First-principles data

Task: estimate the r2SCAN+rVV10 result for Cl substituting for O (1-fold site) in SrFeCr2O8 [P-3] (1 in 24).
Answer: D(E) averaged from about 0.4 eV below to about 0.4 eV above E_F 0.209 states/eV per atom, spin polarization near the Fermi level -68.77 %, total magnetic moment per cell 15 Bohr magnetons and largest local magnetic moment (spin contribution) 3.778 Bohr magnetons

Q: What does HISS give for UWB4 [Cmmm]?
A: The D(E) averaged from about 0.4 eV below to about 0.4 eV above E_F is 0.198 states/eV per atom, the spin polarization near the Fermi level is -7.28 % and the largest local magnetic moment (spin contribution) is 1.665 Bohr magnetons.

Task: estimate the r²SCAN result for Pd substituting for Pt (site 1 of 3) in Zr3Pt4 [R-3] (1 in 16).
Answer: D(E) averaged from about 0.4 eV below to about 0.4 eV above E_F 0.585 states/eV per atom

Task: estimate the GGA-PBEsol result for a neutral manganese-site vacancy (V_Mn) in a sheet of MnAsSe4 (36-atom cell).
Answer: D(E) averaged from about 0.4 eV below to about 0.4 eV above E_F 0.470 states/eV per atom, spin polarization near the Fermi level 6.37 %, total magnetic moment per cell 9.27 Bohr magnetons and largest local magnetic moment (spin contribution) 2.480 Bohr magnetons

Q: What does r²SCAN give for Ba2MgAu3Zn4 [P-4m2]?
A: The D(E) averaged from about 0.4 eV below to about 0.4 eV above E_F is 0.515 states/eV per atom.

Q: What does GGA-PBEsol give for Al2Nb4CN [P-3m1]?
A: The D(E) averaged from about 0.4 eV below to about 0.4 eV above E_F is 0.412 states/eV per atom.

Task: estimate the rev-vdW-DF2 result for Pt2Mo5Nb [P-4m2].
Answer: D(E) averaged from about 0.4 eV below to about 0.4 eV above E_F 1.060 states/eV per atom

Task: estimate the GGA-PBEsol result for gold incorporated on the iridium sublattice (Au_Ir) (next to 3 In and 6 Y) in In4Ir2Y3 [P-6] (16.7% Au).
Answer: D(E) averaged from about 0.4 eV below to about 0.4 eV above E_F 0.554 states/eV per atom

Q: What does HSE give for a neutral hydrogen interstitial defect (H_i) in Ru6ScP4 [P-6m2] (33-atom cell)?
A: The D(E) averaged from about 0.4 eV below to about 0.4 eV above E_F is 0.275 states/eV per atom.

Q: What does optB88-vdW give for chlorine incorporated on the carbon sublattice (Cl_C) (next to 4 Nb and 1 Ta) in NbTaC2 [P-3m1] (1 in 16)?
A: The D(E) averaged from about 0.4 eV below to about 0.4 eV above E_F is 0.387 states/eV per atom.

Task: estimate the LDA result for ZrHf4Se5Te5 [P3m1].
Answer: D(E) averaged from about 0.4 eV below to about 0.4 eV above E_F 0.259 states/eV per atom

Q: What does r²SCAN give for a neutral O vacancy in Ba2ZrCrO6 [I4/mmm] (30-atom cell)?
A: The D(E) averaged from about 0.4 eV below to about 0.4 eV above E_F is 0.243 states/eV per atom, the spin polarization near the Fermi level is 100 %, the total magnetic moment per cell is 8 Bohr magnetons and the largest local magnetic moment (spin contribution) is 2.267 Bohr magnetons.

Q: What does GGA-PBEsol give for N substituting for O (next to 3 Cr and 1 Fe) in MgFeCr3AlO8 [R3m] (1 in 16) (remark: not the ground state)?
A: The D(E) averaged from about 0.4 eV below to about 0.4 eV above E_F is 0.348 states/eV per atom, the spin polarization near the Fermi level is -20.71 %, the total magnetic moment per cell is 25.52 Bohr magnetons and the largest local magnetic moment (spin contribution) is 3.388 Bohr magnetons.

Q: What does HSE give for a neutral chromium-site vacancy (V_Cr) (site 2 of 4) in GaCr8Ta3 [P3m1] (36-atom cell)?
A: The D(E) averaged from about 0.4 eV below to about 0.4 eV above E_F is 0.520 states/eV per atom.

Task: estimate the rVV10 result for PtHfSe3Te [P1] (remark: doubtful: it relaxed to a cell whose proportions differ from the given one's by over 8%).
Answer: D(E) averaged from about 0.4 eV below to about 0.4 eV above E_F 0.291 states/eV per atom

Q: What does LDA give for a neutral Ni-on-Nb antisite in NbNi2 [I4/mmm] (27-atom cell)?
A: The D(E) averaged from about 0.4 eV below to about 0.4 eV above E_F is 0.757 states/eV per atom.